1. Ca4Rh2Ag (I4/mmm): r2SCAN meta-GGA Ca 3d PDOS at EF (states/eV/Ca atom) 0.35, Rh 4d PDOS at EF (states/eV/Rh atom) 0.30, Ag 4d PDOS at EF (states/eV/Ag atom) 0.021
2. Mg2Zn4Ga5 (Immm): r2SCAN meta-GGA Zn 3d PDOS at EF (states/eV/Zn atom) 0.010, Ga 4s PDOS at EF (states/eV/Ga atom) 0.11, Ga 4p PDOS at EF (states/eV/Ga atom) 0.31
3. NiErB4 (Pbam, #55): r2SCAN meta-GGA Er 5d PDOS at EF (states/eV/Er atom) 0.31, Ni 3d PDOS at EF (states/eV/Ni atom) 0.68, B 2p PDOS at EF (states/eV/B atom) 0.16
4. Mn4TaSc (R3m, #160): r2SCAN meta-GGA Sc 3d PDOS at EF (states/eV/Sc atom) 0.34, Ta 5d PDOS at EF (states/eV/Ta atom) 0.61, Mn 3d PDOS at EF (states/eV/Mn atom) 0.43
5. InPd2La2 (P4/mbm, #127): r2SCAN meta-GGA La 5d PDOS at EF (states/eV/La atom) 0.72, La 4f PDOS at EF (states/eV/La atom) 0.10, Pd 4d PDOS at EF (states/eV/Pd atom) 0.12, In 5s PDOS at EF (states/eV/In atom) 0.045, In 5p PDOS at EF (states/eV/In atom) 0.71
6. Pt4RhTa (C2/m, #12): r2SCAN meta-GGA Ta 5d PDOS at EF (states/eV/Ta atom) 0.45, Rh 4d PDOS at EF (states/eV/Rh atom) 1.54, Pt 5d PDOS at EF (states/eV/Pt atom) 0.57
7. ZnNi5Ti6 (C2/m, #12): r2SCAN meta-GGA Ti 3d PDOS at EF (states/eV/Ti atom) 0.90, Ni 3d PDOS at EF (states/eV/Ni atom) 0.42, Zn 3d PDOS at EF (states/eV/Zn atom) 0.020
8. Ag6YSi2 (P4/mmm, #123): r2SCAN meta-GGA Y 4d PDOS at EF (states/eV/Y atom) 0.57, Ag 4d PDOS at EF (states/eV/Ag atom) 0.050, Si 3p PDOS at EF (states/eV/Si atom) 0.28